## ScAlGe(100) surface (C2/m, monoclinic), 8.2 Å film
DFT (PBEsol) results
surface energy γ: 1.11 J/m^2